Computed values

* Au<sub>2</sub>InSn<sub>3</sub> (#187), neutral vacancy on the Au sublattice (next to 2 Au and 6 Sn), 36-atom cell: TPSS density of states within about 0.4 eV of the Fermi energy 0.460 states/eV per atom
* HgAs<sub>2</sub>(11-20) (#164), 7.4 Å film: GGA-PBEsol valence band maximum below the vacuum level 4.66 eV
* Al<sub>2</sub>BAs<sub>3</sub> (#44): HSE computed band gap 1.39 eV
* CoPtGe2 (P21/m), neutral Co-on-Pt antisite, 32-atom cell: r²SCAN density of states within about 0.4 eV of the Fermi energy 0.329 states/eV per atom